First-principles data

Formula, Case, Theory, Remark, log10(rate on TiN(100) / rate on Si3N4) at 150 °C, log10(rate on TiN(100) / rate on Si3N4) at 250 °C
bare TiN(100) compared with a-Si3N4 terminated by 4.3 NH2 and 4.3 NH groups per nm², "initial uptake of RuO4 after the inhibitor pyridine (100 Pa; a full layer wherever it stays), p_precursor = 10 Pa", transition-state theory on rev-vdW-DF2//r2SCAN+rVV10 (no better than guessing on published processes), "this method missed its lab check on sticking probabilities; first steps on ideal surfaces, not a film's selectivity; one patch of a glass that a learned potential made; the slab has a lower form; this approach missed its lab check on selectivity; uptake on TiN(100) may be too high", 9.5, 9.0